Simulation summary

LAK on r2SCAN geometries run on amorphous InGaZnO4, Ga atom (bonded to 4 O; 3.65 Å from the defect) at an O vacancy (charge 0; the missing O was bonded to 2 In and 1 Zn; nearest metals In at 1.7 Å, In at 2.0 Å, Zn at 2.6 Å, Ga at 3.4 Å and Ga at 3.7 Å) (remark: such values missed their lab check; a learned potential made the glass) finished: NQCC C_Q for Ga-71 = 20.7 MHz